We ran GGA-PBEsol on a nanosheet of HfPtS₂Te₂ (in-plane uniaxial ε = +3%, ⊥ shortest lattice translation, other dimensions kept constant) and found that its energy relative to the unstrained cell is 3.506 meV/atom and its uniaxial stress, positive in tension is 1.087 N/m.

When B2 NiZn (-3.6% strain applied along the [001] axis) is calculated with GGA-PBEsol (remark: doubtful), the energy relative to the unstrained cell is -0.437 meV/atom.